[r2SCAN+rVV10] bare AlN (101̄0) substrate, surface Al atom (bonded to 3 N, and to Cl of the adsorbate; 0.1 Å above the adsorbate-free surface's top heavy atom) beside reacted HCl (split into Cl (on Al) and H (on N)), adsorbed at an areal density of 1.08/nm² (remark: other products may be lower): length of the shortest aluminum–nitrogen bond = 1.88 angstrom, longest Al–N bond length = 1.91 angstrom, substrate–adsorbate bond distance d(Al–Cl) = 2.14 angstrom